The V$_\text{Ge}^{0}$ defect in Ge3 N8 Sn3 (R3, No. 146) (28-atom cell, from the pure elements) was studied in PET-OMat-S (machine-learned potential), where its defect formation energy equals 6.8 eV.